Crystal & Symmetry & Case & Method & Remark & Result & observed \\
\hline
Rb₂Li₂PbO₄ & C2/m & - & HSE06 & - & computed min. direct gap 3.126 eV & - \\
HfRuI₆ & P3̄1m & ε_biax = +1.5% in the (0001) plane & PET-MAD-S 1.6+D3(BJ) (machine-learned potential) & - & mean atomic volume 35.8 Å³/atom & - \\
CaCdO₂ & R3̄m & - & r²SCAN & - & mean atomic volume 13.5 Å³/atom & - \\
ZrWAg & P4/nmm & - & PBEsol & - & electronic density of states near the Fermi level (within about 0.2 eV) 0.615 states/eV per atom; G_H 48.95 GPa; Young's modulus E in the Hill approximation 133.4 GPa; second-order elastic constant C11 256.3 GPa; second-order elastic constant C12 125.0 GPa; second-order elastic constant C13 148.3 GPa & - \\
PdSiS₄ & P1̄ & - & PET-OMAD-S+D3(BJ) (machine-learned potential) & - & mean atomic volume 17.0 Å³/atom & - \\
CuAgB₂S₄ & I4̄ & - & PET-OMAD-S (machine-learned potential) & - & mean atomic volume 14.7 Å³/atom & - \\
ZrVRu2 & P4/mmm & - & LDA (VWN) & - & electronic density of states near the Fermi level (within about 0.4 eV) 1.324 states/eV per atom; spin polarization around the Fermi energy 23.85 %; highest spin magnetic moment among all atomic sites 0.502 Bohr magnetons & - \\
CaSr3S4 & P4/mmm & +3% biaxial strain in the (100) plane, other dimensions held & LDA & - & strain energy per atom 18.97 meV atom⁻¹; mean in-plane normal stress in the tension-positive convention 3.777 GPa & - \\
Ta5Ti3C4 & Cm & - & GAM & - & formation energy -0.26 eV/atom & - \\
YSn & Cmcm & - & r²SCAN & - & mean atomic volume 27.5 Å³/atom & - \\
Rb₃BAs₂ & C2/c & shear strain of +3.6% between the [001] and [010] directions & HSE06 & - & computed band gap 2.02 eV & - \\
InAlPAs & P3m1 & at 3 GPa & r²SCAN & without LO-TO splitting & highest-frequency Γ mode without LO–TO splitting 434 cm⁻¹ & - \\
SiO₂ & P2₁/c & ε_biax = +1.5% in the (100) plane & DD-r²SCANH & - & computed band gap 10.51 eV & unstrained SiO2 (amorphous): band gap 8.8 eV (photoconductivity threshold taken as the gap) \\
chalcopyrite MgSiAs₂ & - & ε_biax = +3% in the (001) plane & HSE06 & - & out-of-plane strain ε_⊥ for the (001) orientation -4.458 % & - \\
CaAu₃Al₂ & P6/mmm & - & PBEsol & - & computed band gap 0.00 eV & - \\
CrRu2In & R-3m & - & SevenNet-l3i5 (machine-learned potential) & not the ground state & formation energy 0.01 eV/atom & - \\
c-Zr₃N₄ & - & ε_biax = +1% in the (110) plane & GAM & - & computed band gap 0.92 eV & unstrained Zr3N4 (cubic (c-Zr3N4), I-43d): band gap 1.6 eV \\
Rb₂AuLiSe₂ & C2/m & - & r²SCAN & - & ρ 4.228 g/cm^3; avg. NN distance r_NN 2.758 angstrom; cell parameter a 15.85 angstrom; b 5.076 angstrom; lattice constant c 5.203 angstrom; interaxial angle β in the conventional cell 90.52 ° & - \\
MgAg₂GeTe₄ & I4̄2m & - & r²SCAN & - & formation energy -0.32 eV/atom & - \\
LaSCl & Pnma & - & r²SCAN & - & ρ 4.748 g/cm^3; avg. NN distance r_NN 2.907 angstrom; cell parameter a 7.449 angstrom; b 4.304 angstrom; lattice constant c 9.006 angstrom; S–neighbour distance averaged over the 5 closest atoms 3.112 angstrom & LaSCl (orthorhombic, α-CeSI type, Pbca): density 4.16 g/cm³ (X-ray density, X-ray powder diffraction) \\
B2 W₀.₅Mo₀.₅ & - & - & PET-OMAD-S (machine-learned potential) & - & formation energy -0.01 eV/atom & - \\
LaAl₂Ge₂ & P3̄m1 & - & HSE06 & - & lowest optical phonon frequency at Γ (imaginary shown as negative) 102.5 cm⁻¹ & - \\
ordered Ba₀.₅Sr₀.₂₅Ca₀.₂₅Te & Cmmm & - & r²SCAN+D3(BJ) & doubtful & electron effective mass 0.37 mₑ & - \\
ZrGa₂Ge & P4/mmm & - & MS-B86bl & doubtful & mean Fermi velocity ⟨v_F⟩ 6.775 10⁵ m/s & - \\
Hg4Zn3Se2Te5 & R3m & - & LDA & doubtful: it includes the strain energy of another functional's geometry & formation energy -0.24 eV/atom & - \\
CuZr₂Sb₃ & P4̄m2 & - & LAK & - & electronic density of states near the Fermi level (within about 0.2 eV) 0.456 states/eV per atom & - \\
SnHg2Cd2S5 & Imm2 & - & LDA & - & mean atomic volume 25.9 Å³/atom & - \\
CuAu & Pmma & - & PBEsol & - & lowest optical phonon frequency at Γ (imaginary shown as negative) 46.50 cm⁻¹ & - \\
B₂PAs & I4̄2d & -4.5% strain along [110], no Poisson relaxation & PBEsol & - & lowest optical phonon frequency at Γ (imaginary shown as negative) 211.4 cm⁻¹ & - \\
ordered In₀.₇₅Al₀.₂₅P₀.₇₅Sb₀.₂₅ & Pmm2 & - & SCAN & doubtful: it includes the strain energy of another functional's geometry & formation energy -0.32 eV/atom & - \\
In₃Sb₂ & P3̄m1 & - & r²SCAN & - & lowest optical phonon frequency at Γ (imaginary shown as negative) 50.83 cm⁻¹ & - \\
FePt₂Zn & P4/mmm & - & LDA (VWN) & - & electronic density of states near the Fermi level (within about 0.2 eV) 0.487 states/eV per atom; mean Fermi velocity ⟨v_F⟩ 5.525 10⁵ m/s; spin polarization around the Fermi energy -38.24 %; highest spin magnetic moment among all atomic sites 2.956 Bohr magnetons & - \\